Calculated properties

Li-Cd-Sn-Pd compound Li₈Cd₄SnPd₃ (space group Pm3̄m, #221) by LDA (remark: doubtful: it includes the strain energy of another functional's geometry) → mixing energy relative to Li₂CdPd and Li₂CdSn in the Fm3̄m structure 13.04 meV per atom
TiNbSi4 (space group Amm2) by PBEsol → electronic DOS in a window of about ±0.2 eV centered on the Fermi energy 0.435 states/eV per atom
PtGa2 (space group I4/mmm), Pb substituting for Ga, under -0.8% of biaxial strain in the (001) plane, 1 in 16 by MACE-MPA-0 (machine-learned potential) → ΔE_sub 1.18 eV
Sc2InAl3N6 (space group P31m), (10-10) surface, 4.9 Å film by LDA → theoretical min. direct gap 1.599 eV
indium tantalum vanadium oxide In₂TaVO₈ (space group Amm2, #38) by PET-MAD-S 1.6 (machine-learned potential) → bulk modulus 82 GPa
strontium platinum gold arsenide Sr₄Pt₃AuAs₄ (space group P6₃/mmc, #194) by MACE-MPA-0 (machine-learned potential) → Hill shear modulus 33.85 GPa, modulus of elasticity (Hill average) 87.67 GPa, elastic stiffness c11 148.6 GPa, elastic stiffness c12 77.86 GPa, elastic stiffness c13 33.41 GPa, elastic stiffness c33 92.08 GPa
Co-Au-Al compound CoAuAl₃ (space group P3m1, #156), neutral V_Al (11-fold site), pure-element reservoirs, 30-atom supercell by PBE (remark: doubtful: it includes the strain energy of another functional's geometry) → defect formation energy 1.92 eV
InGaNSb (space group P3m1, #156) by PBEsol → unit-cell parameter a 3.864 Å, c-axis length 6.602 Å, ρ_calc 6.231 g cm⁻³, average nearest-neighbour interatomic distance 2.183 Å, minimum interatomic distance 1.936 Å
PTaC₂ (112̄0) (space group R3m, #160), 9.1 Å thick layer by PBE (remark: doubtful: the cells may differ in a second way, such as a distortion that only some of them made, so their differences needn't come from the stated change) → electronic DOS in a window of about ±0.2 eV centered on the Fermi energy 0.425 states/eV per atom
ScInAl2N4 (space group P2/m), neutral Sc vacancy, 32-atom cell, from the pure elements by PBE (remark: doubtful: it includes the strain energy of another functional's geometry) → defect formation energy 7.90 eV
muriate of potash (space group Immm, #71), neutral V_Cl, 32-atom supercell at -1% (110) epitaxial strain by PBE → total spin magnetic moment of the cell 1 μ_B, maximum site-projected spin moment 0.204 μ_B
ordered Zn₀.₅Cd₀.₅Ga₀.₅Al₁.₅O₄ (space group R3m, #160), neutral Zn_Al, pure-element reservoirs, 28-atom supercell by PBE (remark: doubtful: it includes the strain energy of another functional's geometry) → defect formation energy 5.77 eV
BiSbTe3, neutral Te-on-Sb antisite in a sheet, 20-atom cell by HSEsol (remark: doubtful: a missing or small moment may come from starting with too little spin, or none) → theoretical largest gap near EF 0.233 eV, theoretical HOMO-LUMO gap 0.000 eV, total spin magnetic moment of the cell 0.000 μ_B, maximum site-projected spin moment 0.000 μ_B
lanthanum rhodium silicide LaRhSi₃ (space group I4mm, #107), (100) face, 4.2 Å thick layer by PBEsol → theoretical bandgap 0.00 eV [experiment: bulk LaRhSi3 (tI10 (BaNiSn3 type), I4mm): band gap 0 eV (a metal, no gap)]
CuPt-ordered InAs₀.₅Sb₀.₅, Ge_Sb, 1/7 substitution by PBEsol → electronic DOS in a window of about ±0.4 eV centered on the Fermi energy 0.141 states/eV per atom
strontium calcium oxide Sr₂CaO₃ (space group P3̄m1, #164), neutral Ca_Sr, in-plane biaxial strain of -2.4%, (0001) orientation (pseudocubic {111}), 24-atom simulation cell by PBE → mean radial displacement of the defect's first coordination shell (positive outward) -0.061 Å, maximum displacement of a host atom from its unrelaxed position 0.064 Å